First-principles data

- Pt2NiGe2 (Amm2): DFT (PBEsol) D(E) averaged from about 0.2 eV below to about 0.2 eV above E$_F$ 0.421 states/eV per atom
- RbAu$_5$ (P6/mmm), [1$\bar{1}$00]–[11$\bar{2}$0] shear strain: +3.6%: DFT-LDA D(E) averaged from about 0.2 eV below to about 0.2 eV above E$_F$ 0.210 states/eV per atom, strain energy per atom 3.203 meV per atom, shear component of the stress tensor 1.321 GPa
- Ta$_3$Nb$_2$N$_5$ (Amm2), -0.5% (001) biaxial strain: DFT (PBEsol) D(E) averaged from about 0.2 eV below to about 0.2 eV above E$_F$ 0.066 states/eV per atom, strain energy per atom 1.353 meV per atom, average in-plane stress (σ$_{xx}$ + σ$_{yy}$)/2 (tensile > 0) -4.045 GPa
- Ni$_2$AgSn (Fm$\bar{3}$m), keeping the Ni$_2$MnSn lattice: DFT (r2SCAN) D(E) averaged from about 0.2 eV below to about 0.2 eV above E$_F$ 0.501 states/eV per atom, mean magnitude of the group velocity on the Fermi surface 6.941 10⁵ m/s, max. atomic spin moment m$_s$ 0.000 μ_B
- TiSSe, nanosheet: DFT (PBE) D(E) averaged from about 0.2 eV below to about 0.2 eV above E$_F$ 0.227 states/eV per atom, average in-plane Young's modulus of the sheet 62.58 N/m
- PtSi (platinum monosilicide) (P4/nmm): DFT (PBEsol) D(E) averaged from about 0.2 eV below to about 0.2 eV above E$_F$ 0.127 states/eV per atom, Hill shear modulus 84.65 GPa, Hill Young's modulus E$_H$ 223.0 GPa, Poisson's ratio (Hill) 0.317, polycrystalline longitudinal sound velocity 4.942 km/s, transverse sound velocity v$_t$ of the polycrystalline aggregate 2.558 km/s
- Mg$_3$Sb$_2$P$_4$ (P$\bar{4}$3m): r²SCAN+rVV10 D(E) averaged from about 0.2 eV below to about 0.2 eV above E$_F$ 0.209 states/eV per atom
- TiNi$_2$In (Fm$\bar{3}$m), +0.75% (001) biaxial strain: DFT (PBEsol) D(E) averaged from about 0.2 eV below to about 0.2 eV above E$_F$ 0.868 states/eV per atom, mean magnitude of the group velocity on the Fermi surface 2.804 10⁵ m/s, strain energy per atom 0.688 meV per atom, average in-plane stress (σ$_{xx}$ + σ$_{yy}$)/2 (tensile > 0) 1.069 GPa